{"formula": "δ-AuSn", "sg": "P63/mmc, No. 194", "case": "point defect As_Au, site fraction 1/16", "xc": "r2SCAN+SOC", "remark": "doubtful: it includes the strain energy of another functional's geometry", "ΔE_sub [eV]": 1.04}
{"formula": "GaBP2", "sg": "P-4m2, No. 115", "case": "point defect Bi_P, site fraction 1/16", "xc": "DFT (r2SCAN)", "ΔE_sub [eV]": 2.52}
{"formula": "Sr2Au3Ga", "sg": "Pmm2", "case": "Al substituting for Ga, 1 in 4", "xc": "r2SCAN+SOC", "remark": "doubtful: it includes the strain energy of another functional's geometry", "ΔE_sub [eV]": 0.11}
{"formula": "Fe4TiSi3", "sg": "P4/mmm", "case": "Sb substituting for Si (site 3 of 3), 1 in 12", "xc": "hybrid DFT (HSE06)", "ΔE_sub [eV]": 4.36}